DFT results

| compound | symmetry | theory | hole mass (harmonic mean over directions) [m_e] |
|---|---|---|---|
| orthorhombic ZrCu₃NaSe₂S₂ | Cmm2 | r2SCAN+SOC | 0.818 |